| crystal | system | functional | remark | result |
|---|---|---|---|---|
| a-InZnO (In:Zn = 2:1) | In atom (bonded to 6 O; 2.82 Å from the defect) at interstitial H (charge +1; as a hydroxyl; nearest metals In at 2.6 Å, In at 2.7 Å, In at 2.8 Å, In at 2.9 Å and In at 3.0 Å) | HSE06 on r2SCAN geometries | such values missed their lab check, which had only other elements; a learned potential made the glass; the sign means little, as η is near 1 | C_Q(¹¹⁵In) -114 MHz |
| amorphous indium gallium zinc oxide with an atomic ratio of In:Ga:Zn = 3:1:2 | In atom (bonded to 6 O; 3.83 Å from the defect) at an O vacancy holding one H (charge -1; as H on metal; the missing O was bonded to 1 In and 2 Zn; nearest metals Zn at 1.8 Å, In at 1.9 Å, Zn at 1.9 Å, In at 3.1 Å and Ga at 3.5 Å) | r2SCAN | such values missed their lab check, which had only other elements; a learned potential made the glass; it may ionize in a larger cell; metals trap two of the electrons, and in HSE06 such forms are almost never as stable as charge +1 | C_Q(¹¹⁵In) -201 MHz; quadrupolar asymmetry parameter η<sub>Q</sub> 0.53 |